DFT results

Sn2PdNiTi2 (space group No. 6) by r²SCAN -> mean Bader basin volume (Ti) 11.5 Å³, mean Bader basin volume (Ni) 17.5 Å³, mean Bader basin volume (Pd) 22.7 Å³, mean Bader basin volume (Sn) 23.6 Å³
Mn3Co (space group P4/mmm) by r²SCAN -> mean Bader basin volume (Mn) 12.6 Å³, mean Bader basin volume (Co) 14.0 Å³
Sn4InCu3Sr2 (space group No. 115) by r²SCAN -> mean Bader basin volume (Sr) 19.9 Å³, mean Bader basin volume (Cu) 18.9 Å³, mean Bader basin volume (In) 24.4 Å³, mean Bader basin volume (Sn) 28.7 Å³
As2TeSe6 (space group No. 12) by r2SCAN+rVV10 -> mean Bader basin volume (As) 16.3 Å³, mean Bader basin volume (Te) 21.0 Å³, mean Bader basin volume (Se) 27.5 Å³
MnNa3K3Br8 (space group No. 166) by r2SCAN+U+rVV10 -> mean Bader basin volume (K) 21.5 Å³, mean Bader basin volume (Na) 9.7 Å³, mean Bader basin volume (Mn) 12.7 Å³, mean Bader basin volume (Br) 42.1 Å³
PdCoYSi2 (space group No. 119) by r²SCAN -> mean Bader basin volume (Y) 14.7 Å³, mean Bader basin volume (Co) 14.0 Å³, mean Bader basin volume (Pd) 19.2 Å³, mean Bader basin volume (Si) 16.0 Å³
InMnFrF6 (space group No. 74) by r2SCAN+U -> mean Bader basin volume (Fr) 45.3 Å³, mean Bader basin volume (Mn) 9.9 Å³, mean Bader basin volume (In) 11.1 Å³, mean Bader basin volume (F) 16.5 Å³
Ga12Rh6La (space group No. 166) by r²SCAN -> mean Bader basin volume (La) 24.8 Å³, mean Bader basin volume (Rh) 19.2 Å³, mean Bader basin volume (Ga) 14.7 Å³